First-principles data

When an O interstitial (Oᵢ) in m-HfO₂ (μ_tot(q = 0) = 0 μB, μ_tot(q = -1) = 1 μB) is calculated with hybrid DFT (HSE06) (remark: a lower electronic state was found; one charge is never the lowest (negative U); the carrier changes its orbital on the way; one vibration describes it poorly; from an extrapolated curve; such barriers missed their lab check, and real ones can be far lower), the classical capture barrier from the configuration-coordinate curves (electron capture at charge 0) is 0.11 eV and the Marcus capture barrier (electron capture at charge 0) is 0.03 eV.